When CuMg intermetallic (Pm3̄m) (strained +2.25% in shear between [001] and [110]) is calculated with EAM (force field), the E(ε) − E(0) is 1.186 meV atom⁻¹ and the tangential stress is 0.981 GPa.

We ran MACE-MPA-0 (machine-learned potential) on InGa₃Al₂Sb₆ (indium gallium aluminum antimonide) (Cm) and found that its volume per atom is 31 Å3/atom.

When ordered Sb₂Se₁.₅Te₁.₅ (Pm) is calculated with PBE+D3(BJ), the volume per atom is 29 Å3/atom.

When Ba₆ZrSnO₂ (barium zirconium tin oxide) (P4/mmm) is calculated with SCAN, the theoretical VBM–CBM gap is 0.0 eV.

We ran PBEsol on GdLaPd4 (F-43m) and found that its volume per atom is 19 Å3/atom.

We ran PBE0@PBE on SiS2-type BeCl₂ (uniaxial [001] strain of +4.5%, laterally clamped) and found that its theoretical VBM–CBM gap is 8.5 eV.

We ran PBEsol on MgY2GeO6 (P4/mmm) and found that its volume per atom is 11 Å3/atom.

When ordered AlP₀.₅As₀.₂₅Sb₀.₂₅ (P4̄2m) is calculated with PBE0, the theoretical VBM–CBM gap is 1.8 eV.

When hexagonal BN (+3% uniaxial deformation along [11̄00]) is calculated with rev-vdW-DF2, the theoretical VBM–CBM gap is 3.4 eV. In experiments on unstrained BN (hexagonal, P63/mmc), the band gap is 5.97 eV (single crystal).

We ran PBEsol on Y₂Sc₂InN₅ (yttrium scandium indium nitride) (P1) (P1-ordered, unlike-pair fraction 53%) and found that its energy relative to the ordered C2/m structure is -0.839 meV atom⁻¹.

When Hf₃Si₃N₈ (Imm2) is calculated with r2SCAN (remark: doubtful), the heat of formation is -1.3 eV per atom.

When PbSnO₂ (lead tin oxide) (P4mm) ((001) in-plane biaxial strain of +3.6%, no out-of-plane cell relaxation) is calculated with rev-vdW-DF2 (remark: without LO-TO splitting), the top zone-centre optical mode is 365 1/cm.

When Pb₆SSe₃Te₂ (Pm) is calculated with LDA, the heat of formation is -0.5 eV per atom.

We ran r2SCAN on In (I4̄3m) (remark: doubtful) and found that its electronic DOS in a window of about ±0.4 eV centered on the Fermi energy is 0.430 states/eV per atom.

When cubic perovskite YAlO₃ (at p = 15 GPa) is calculated with PBEsol, the cell parameter a is 3.597 Å, the mass per unit volume is 5.846 g cm⁻³, the mean distance to the closest neighbouring atom is 1.948 Å, the minimum distance from O to its nearest neighbors is 1.799 Å, the d_max from O to its first coordination shell is 1.799 Å and the volume change is -5.941 %. When YAlO3 (perovskite, Pnma) at ambient pressure is measured, the density is 5.35 g/cm³ (from unit-cell volume).

We ran PBEsol on ordered Ta₀.₂₅Nb₀.₇₅P (Pmm2) ((010) biaxial strain, ε = +1.2%) (remark: doubtful: the k-mesh, or the interpolation on it, may be too coarse) and found that its electronic DOS in a window of about ±0.2 eV centered on the Fermi energy is 0.125 states/eV per atom.

We ran rVV10 on Al₂NP (R3m) ((0001) biaxial strain, ε = +3%) and found that its volume per atom is 16 Å3/atom.

We ran CHGNet 0.3.0 (machine-learned potential) on SnGeO4 (Cmmm) (+1% uniaxial strain along [100]) and found that its lowest optical-branch frequency at the BZ center (negative for an imaginary mode) is 103.5 1/cm.

When ordered PbS₀.₂₅Se₀.₃₇₅Te₀.₃₇₅ (Pmm2) is calculated with r2SCAN+rVV10 (remark: doubtful), the mh* (harmonic average over directions) is 0.408 m₀.

When S (C2/m) is calculated with PBEsol, the ⟨dNN⟩ (S site, 6-fold coordination) is 2.582 Å.

We ran PBEsol on MnFe₃Ni₃Co intermetallic (Pmm2) (at p = 3 GPa) and found that its volume per atom is 11 Å3/atom.

We ran LDA on CrCoAs (chromium cobalt arsenide) (P4/nmm) ((001) biaxial strain, ε = +1.5%) and found that its electronic DOS in a window of about ±0.2 eV centered on the Fermi energy is 1.112 states/eV per atom, its spin polarization near EF is 58.87 %, its maximum spin magnetic moment on a single atom is 1.795 μB, its E(ε) − E(0) is 6.293 meV atom⁻¹ and its average in-plane stress (σxx + σyy)/2 (tensile > 0) is 5.292 GPa.

When tetragonal Bi₂Pd is calculated with r2SCAN+rVV10, the compression modulus is 60 GPa.

When Nb₂Fe₃Si (niobium iron silicide) (P3̄m1) is calculated with PBE, the net spin moment is 0.0 μ_B/atom.

When PbGeSSe (R3m) is calculated with PBEsol, the heat of formation is -0.4 eV per atom.

When VNbCN (R3m) is calculated with PET-OMat-S (machine-learned potential), the heat of formation is -0.7 eV per atom.

We ran PBE on Ti₃Ta₃Ru₄Cu₂ intermetallic (P3̄m1) ((0001) in-plane biaxial strain of +2.4%, no out-of-plane cell relaxation) and found that its theoretical VBM–CBM gap is 0.0 eV.

When ordered Sn₀.₅Ge₀.₂₅Si₀.₂₅O₂ (C2) (+1.5% uniaxial deformation along [100]) is calculated with MACE-MPA-0 (machine-learned potential), the volume per atom is 18 Å3/atom.

When MnZnCl₂Br₂ (C2/m) (constrained to the MnNiCl₂Br₂ lattice) is calculated with r2SCAN0, the net spin moment is 0.8 μ_B/atom.

We ran SevenNet-0 (machine-learned potential) on ordered Sn₀.₅Si₀.₅O₂ (C2) and found that its Hill-averaged shear modulus GH is 8.78 GPa, its E_Hill is 23.14 GPa, its VRH Poisson's ratio is 0.317, its longitudinal acoustic velocity (polycrystalline average) is 3.301 km s⁻¹, its transverse wave speed cT in a polycrystalline solid is 1.708 km s⁻¹ and its Debye characteristic temperature from elastic data is 211.9 K.

When ScNbB4 (P6/mmm) is calculated with PET-OMAD-S (machine-learned potential), the lowest optical-branch frequency at the BZ center (negative for an imaginary mode) is 234.3 1/cm.

When omega-phase Ti is calculated with r2SCAN (remark: without LO-TO splitting), the top zone-centre optical mode is 237 1/cm.